monoclinic HfO2 (P21/c), defect pair of an interstitial H atom and Sn on the Hf site by hybrid DFT (HSE06) -> metastable trap level E_t − E_v (0/+) 4.44 eV, metastable trap depth E_c − E_t (0/+) 1.25 eV, metastable trap level E_t − E_v (-/0) 3.63 eV, metastable trap depth E_c − E_t (-/0) 2.06 eV, metastable trap level E_t − E_v (2-/-) 4.98 eV, metastable trap depth E_c − E_t (2-/-) 0.71 eV